* InGaZnO4 in the R3m structure with 11.1% Sb occupancy of the Zn positions (dopant density 1.4×10²¹ cm⁻³), crystal with Ga and Zn in separate layers, periodic array of neutral dopants, at the undoped r2SCAN lattice, site symmetry m, no spin-orbit coupling: r²SCAN (remark: the same calculation in HSE06 missed its lab check; another form is close in energy, and other methods may prefer it) calculated dopant-induced band-gap change ΔE_g between host-derived band edges 0.737 eV
* Zr-substituted cubic SrTiO3 (Pm-3m) ([Zr] = 2.1×10²¹ cm⁻³, 12.5% of Ti sites), periodic array of neutral dopants, at the undoped r2SCAN lattice, no spin-orbit coupling: TASK on r²SCAN geometries (remark: the same calculation in HSE06 missed its lab check; forms that distort the whole host were lower) calculated dopant-induced band-gap change ΔE_g between host-derived band edges 0.113 eV
* MoS2 (2H polytype, P63/mmc) containing 3.7×10²⁰ O atoms per cm³ on 1% of its S lattice sites, bulk layered crystal, periodic array of neutral dopants, at the undoped r2SCAN+rVV10 lattice, no spin-orbit coupling: TASK on r²SCAN+rVV10 geometries (remark: the same calculation in HSE06 missed its lab check; other states lie between the host-like edges; the band edge that is followed isn't the host's outermost in this method) calculated dopant-induced band-gap change ΔE_g between host-derived band edges 0.002 eV
* Mg-doped 4H-SiC (P6₃mc, 1.56% of C sites substituted, 7.6×10²⁰ cm⁻³), periodic array of neutral dopants, site beside 4 Si (hexagonal), at the undoped r2SCAN lattice, site symmetry m, no spin-orbit coupling: HSE06 on r²SCAN geometries (remark: not checked against measurements; another form is close in energy, and other methods may prefer it; other states lie between the host-like edges) calculated dopant-induced band-gap change ΔE_g between host-derived band edges 0.186 eV, calculated bandgap from the top of the filled bands to the bottom of the empty bands in the doped cell, on the sampled k-mesh 0.930 eV
* MgZnO2:Al (space group Pmc2₁) with Al substituting 12.5% of Mg, [Al_Mg] = 2.6×10²¹ cm⁻³, ordered alloy, periodic array of neutral dopants, at the undoped r2SCAN lattice, no spin-orbit coupling: TASK on r²SCAN geometries (remark: the same calculation in HSE06 missed its lab check) calculated dopant-induced band-gap change ΔE_g between host-derived band edges -0.200 eV
* MgZnO2:Sb (space group Pmc2₁) with Sb substituting 6.25% of Mg, [Sb_Mg] = 1.3×10²¹ cm⁻³, ordered alloy, periodic array of neutral dopants, at the undoped r2SCAN lattice, site symmetry m, no spin-orbit coupling: r²SCAN (remark: the same calculation in HSE06 missed its lab check; another form is close in energy, and other methods may prefer it) calculated dopant-induced band-gap change ΔE_g between host-derived band edges 0.327 eV
* Zn2SnO4 (P4122) with Ti on 6.25% of the Zn sites (1.5×10²¹ cm⁻³), periodic array of neutral dopants, site beside 6 O, at the undoped r2SCAN lattice, site symmetry 2, no spin-orbit coupling: TASK on r²SCAN geometries (remark: the same calculation in HSE06 missed its lab check) calculated dopant-induced band-gap change ΔE_g between host-derived band edges 0.047 eV
* Ge:Pb (Fd-3m, [Pb] = 3.4×10²⁰ cm⁻³, 0.781% of Ge sites), periodic array of neutral dopants, at the undoped r2SCAN lattice, no spin-orbit coupling, conduction band edge taken at L: TASK on r²SCAN geometries (remark: the same calculation in HSE06 missed its lab check; other states lie between the host-like edges; the band edge that is followed isn't the host's outermost in this method) calculated dopant-induced band-gap change ΔE_g between host-derived band edges -0.026 eV
* bulk SiGe (F-43m) in which Be substitutes for 6.25% of the Ge (N_Be = 1.5×10²¹ cm⁻³), ordered alloy, periodic array of neutral dopants, at the undoped r2SCAN lattice, no spin-orbit coupling: LAK on r²SCAN geometries (remark: the same calculation in HSE06 missed its lab check) calculated dopant-induced band-gap change ΔE_g between host-derived band edges -0.131 eV
* Zn2SnO4 (P4122) with Si on 6.25% of the Sn sites (7.7×10²⁰ cm⁻³), periodic array of neutral dopants, at the undoped r2SCAN lattice, no spin-orbit coupling: r²SCAN (remark: the same calculation in HSE06 missed its lab check; other states lie between the host-like edges) calculated dopant-induced band-gap change ΔE_g between host-derived band edges -0.002 eV
* Te-substituted AlAs (F-43m, 3.12% Te occupancy on the As site, 6.8×10²⁰ cm⁻³), periodic array of neutral dopants, at the undoped r2SCAN lattice, no spin-orbit coupling: TASK on r²SCAN geometries (remark: the same calculation in HSE06 missed its lab check) calculated dopant-induced band-gap change ΔE_g between host-derived band edges -0.041 eV
* GaAs (F-43m) with Cl on 3.12% of the As sites (6.9×10²⁰ cm⁻³), periodic array of neutral dopants, at the undoped r2SCAN lattice, site symmetry mm2, no spin-orbit coupling: LAK on r²SCAN geometries (remark: not checked against measurements; other states lie between the host-like edges) calculated dopant-induced band-gap change ΔE_g between host-derived band edges 0.075 eV
* Mg-substituted GaAlAs2 (P-4m2, 12.5% of the Ga sublattice, dopant concentration 1.4×10²¹ cm⁻³), ordered alloy, periodic array of neutral dopants, at the undoped r2SCAN lattice, no spin-orbit coupling: r²SCAN (remark: the same calculation in HSE06 missed its lab check) calculated dopant-induced band-gap change ΔE_g between host-derived band edges 0.141 eV
* heavily Si-doped InAlP2 (P-4m2) with 6.25% substitution on the In sublattice (6.8×10²⁰ cm⁻³), ordered alloy, periodic array of neutral dopants, at the undoped r2SCAN lattice, no spin-orbit coupling: LAK on r²SCAN geometries (remark: the same calculation in HSE06 missed its lab check) calculated dopant-induced band-gap change ΔE_g between host-derived band edges -0.037 eV
* Sn-doped GaN (P63mc, 2.78% of N sites substituted, 1.2×10²¹ cm⁻³), periodic array of neutral dopants, at the undoped r2SCAN lattice, no spin-orbit coupling: TASK on r²SCAN geometries (remark: not checked against measurements) calculated dopant-induced band-gap change ΔE_g between host-derived band edges 0.169 eV
* S-substituted 2H-MoSe2 (P63/mmc, 6.25% of the Se sublattice, 2.0×10²¹ dopants/cm³), bulk layered crystal, periodic array of neutral dopants, at the undoped r2SCAN+rVV10 lattice, no spin-orbit coupling: HSE06 on r²SCAN+rVV10 geometries (remark: this method missed its lab check) calculated dopant-induced band-gap change ΔE_g between host-derived band edges 0.005 eV
* Cd-substituted SiGe (F-43m, 3.12% Cd occupancy on the Ge site, 7.3×10²⁰ cm⁻³), ordered alloy, periodic array of neutral dopants, at the undoped r2SCAN lattice, no spin-orbit coupling: r²SCAN (remark: the same calculation in HSE06 missed its lab check) calculated dopant-induced band-gap change ΔE_g between host-derived band edges -0.265 eV
* Na-substituted CdTe (F-43m, 3.12% Na occupancy on the Cd site, 4.5×10²⁰ cm⁻³), periodic array of neutral dopants, at the undoped r2SCAN+rVV10 lattice, no spin-orbit coupling: TASK on r²SCAN geometries (remark: the same calculation in HSE06 missed its lab check) calculated dopant-induced band-gap change ΔE_g between host-derived band edges 0.056 eV
* iodine-doped cubic ZnS (space group F-43m), 3.12% S-site substitution, 8.0×10²⁰ cm⁻³, periodic array of neutral dopants, at the undoped r2SCAN lattice, no spin-orbit coupling: LAK on r²SCAN geometries (remark: the same calculation in HSE06 missed its lab check) calculated dopant-induced band-gap change ΔE_g between host-derived band edges -0.001 eV
* diamond-structure Ge (Fd-3m) in which Se replaces 0.781% of the atoms (N_Se = 3.4×10²⁰ cm⁻³), periodic array of neutral dopants, at the undoped r2SCAN lattice, no spin-orbit coupling, conduction band edge taken at L: TASK on r²SCAN geometries (remark: not checked against measurements; the band edge that is followed isn't the host's outermost in this method; its carriers are neither clearly free nor bound) calculated dopant-induced band-gap change ΔE_g between host-derived band edges -0.031 eV
* Ge-substituted BP (F-43m, 1.56% Ge occupancy on the B site, 6.7×10²⁰ cm⁻³), periodic array of neutral dopants, at the undoped r2SCAN lattice, no spin-orbit coupling: LAK on r²SCAN geometries (remark: the same calculation in HSE06 missed its lab check) calculated dopant-induced band-gap change ΔE_g between host-derived band edges -0.057 eV
* C-substituted AlSb (F-43m, 3.12% C occupancy on the Sb site, 5.4×10²⁰ cm⁻³), periodic array of neutral dopants, at the undoped r2SCAN+rVV10 lattice, no spin-orbit coupling: HSE06 on r²SCAN geometries (remark: this method missed its lab check) calculated dopant-induced band-gap change ΔE_g between host-derived band edges -0.077 eV
* WS2 (2H polytype, P63/mmc) containing 7.7×10²⁰ Se atoms per cm³ on 2.08% of its S lattice sites, bulk layered crystal, periodic array of neutral dopants, at the undoped r2SCAN+rVV10 lattice, no spin-orbit coupling: r²SCAN on r²SCAN+rVV10 geometries (remark: the same calculation in HSE06 missed its lab check) calculated dopant-induced band-gap change ΔE_g between host-derived band edges -0.008 eV
* β-Ga2O3 (C2/m) with As on 1.67% of the Ga sites (6.3×10²⁰ cm⁻³), periodic array of neutral dopants, site beside 6 O, at the undoped r2SCAN lattice, site symmetry m, no spin-orbit coupling: r²SCAN (remark: not checked against measurements; another form is close in energy, and other methods may prefer it; other states lie between the host-like edges) calculated dopant-induced band-gap change ΔE_g between host-derived band edges 0.189 eV
* anatase TiO2 (I41/amd) with Hf on 3.12% of the Ti sites (9.1×10²⁰ cm⁻³), periodic array of neutral dopants, at the undoped r2SCAN lattice, no spin-orbit coupling: LAK on r²SCAN geometries (remark: the same calculation in HSE06 missed its lab check) calculated dopant-induced band-gap change ΔE_g between host-derived band edges 0.032 eV
* InGaZnO4 (R3m) with Ge on 4% of the In sites (4.9×10²⁰ cm⁻³), crystal with Ga and Zn in separate layers, periodic array of neutral dopants, at the undoped r2SCAN lattice, no spin-orbit coupling: r²SCAN (remark: the same calculation in HSE06 missed its lab check) calculated dopant-induced band-gap change ΔE_g between host-derived band edges -0.067 eV
* germanium (space group Fd-3m) with a substitutional magnesium concentration of 1.4×10²¹ atoms/cm³ (3.12 at.%), periodic array of neutral dopants, at the undoped r2SCAN lattice, no spin-orbit coupling, conduction band edge taken at L: LAK on r²SCAN geometries (remark: the same calculation in HSE06 missed its lab check) calculated dopant-induced band-gap change ΔE_g between host-derived band edges -0.214 eV
* cubic BN (F-43m) with Be on 1.56% of the B sites (1.3×10²¹ cm⁻³), periodic array of neutral dopants, at the undoped r2SCAN lattice, no spin-orbit coupling: HSE06 on r²SCAN geometries (remark: this method missed its lab check) calculated dopant-induced band-gap change ΔE_g between host-derived band edges -0.092 eV
* Si-substituted GaP (F-43m, 3.12% Si occupancy on the P site, 7.7×10²⁰ cm⁻³), periodic array of neutral dopants, at the undoped r2SCAN lattice, no spin-orbit coupling: LAK on r²SCAN geometries (remark: the same calculation in HSE06 missed its lab check) calculated dopant-induced band-gap change ΔE_g between host-derived band edges -0.132 eV
* Zn-substituted BAs (F-43m, 1.56% Zn occupancy on the B site, 5.7×10²⁰ cm⁻³), periodic array of neutral dopants, at the undoped r2SCAN lattice, no spin-orbit coupling: TASK on r²SCAN geometries (remark: the same calculation in HSE06 missed its lab check) calculated dopant-induced band-gap change ΔE_g between host-derived band edges -0.126 eV
* α-Ga2O3 (R-3c) with Ti on 3.12% of the Ga sites (1.3×10²¹ cm⁻³), periodic array of neutral dopants, at the undoped r2SCAN lattice, site symmetry 1, no spin-orbit coupling: LAK on r²SCAN geometries (remark: the same calculation in HSE06 missed its lab check; another form is close in energy, and other methods may prefer it; other states lie between the host-like edges) calculated dopant-induced band-gap change ΔE_g between host-derived band edges 0.120 eV
* MgZnO2:In (space group Pmc2₁) with In substituting 12.5% of Mg, [In_Mg] = 2.6×10²¹ cm⁻³, ordered alloy, periodic array of neutral dopants, at the undoped r2SCAN lattice, no spin-orbit coupling: HSE06 on r²SCAN geometries (remark: this method missed its lab check) calculated dopant-induced band-gap change ΔE_g between host-derived band edges -0.677 eV